First-principles data

With DFT-HSE06, we obtain for the (10-2) surface of PrSc3(BO3)4 (C2/c) (ending in half a plane of B4O12 over PrSc3, from the bulk band edges) (remark: 4f levels left out) an E$_{vac}$ − E$_{VBM}$ of 8.60 eV. Calculations on the (001) tetragonal ScKRb$_{2}$F$_{6}$ surface (top layer KScF$_{4}$, then F, from the bulk band edges) with DFT-HSE06 yield an E$_{vac}$ − E$_{VBM}$ of 8.53 eV. Calculations on the (111) surface of BaCaCrF7 (P2/c) (ending in F (out of 3 F) over 4 F, 2 F (out of 3 F) and CrF, from the bulk band edges) with r²SCAN+U yield an E$_{vac}$ − E$_{VBM}$ of 7.40 eV. Calculations on the (100) ZnCd$_{3}$Te$_{4}$ surface (#215) (top layer half a layer of Cd, then 2 Te, from the bulk band edges) with DFT-HSE06 yield an E$_{vac}$ − E$_{VBM}$ of 5.48 eV. With r²SCAN+rVV10, we obtain for the (100) surface of C2H6O6P2Pu (P21/c) (ending in H over 2 H, from the bulk band edges) an E$_{vac}$ − E$_{VBM}$ of 5.83 eV. Calculations on the (010) Ruddlesden-Popper Ti$_{3}$Ca$_{4}$O$_{10}$ surface (top layer 3 O, then 2 Ca, from the bulk band edges) with DFT-HSE06 yield an E$_{vac}$ − E$_{VBM}$ of 7.33 eV. Calculations on the (001) Ta$_{2}$MgN$_{4}$ surface (#63) (top layer half a layer of MgN, then N, from the bulk band edges) with DFT-r2SCAN yield an E$_{vac}$ − E$_{VBM}$ of 5.93 eV. With DFT-HSE06, we obtain for the (103) Ru$_{2}$K$_{4}$OCl$_{10}$ surface (#139) (top layer half a layer of KO, then 2 Cl, from the bulk band edges) an E$_{vac}$ − E$_{VBM}$ of 6.62 eV. Calculations on the (11$\bar{1}$) Ga$_{2}$Cu$_{2}$SeS$_{3}$ surface (#5) (top layer GaS$_{2}$, then Cu, from the bulk band edges) with DFT-r2SCAN yield an E$_{vac}$ − E$_{VBM}$ of 5.28 eV. With DFT-r2SCAN, we obtain for the (1$\bar{1}$1) Zr$_{3}$As$_{4}$O$_{20}$ surface (#2) (top layer O (out of 3 O), then 2 O (out of 3 O) and O, from the bulk band edges) an E$_{vac}$ − E$_{VBM}$ of 7.44 eV. With DFT-r2SCAN, we obtain for the (20-1) surface of Sc2Si9B36C (Cm) (ending in 2 Sc over Si, from the bulk band edges) an E$_{vac}$ − E$_{VBM}$ of 4.88 eV. Calculations on the (111) NbCa$_{7}$Si$_{2}$N$_{9}$ surface (#11) (top layer N, then 5 Ca, from the bulk band edges) with DFT-HSE06 yield an E$_{vac}$ − E$_{VBM}$ of 3.60 eV.